Formula & System & Functional & Remark & Average bond length for the stretching mode [angstrom] \\
\hline
SiO$_2$(101) (α-cristobalite, 4.9 single silanols/nm²) & band of the Si-O stretch of OH bonded to Mo and Si (one mode per cell) at the reacting site after the step O-MoOCl3* + H → O-MoOCl2* + HCl (earlier: MoOCl4 binds at O-H and loses Cl as HCl), slab model with a cell area of 1.6 nm² & rev-vdW-DF2 & the product may have lower forms & 1.684 \\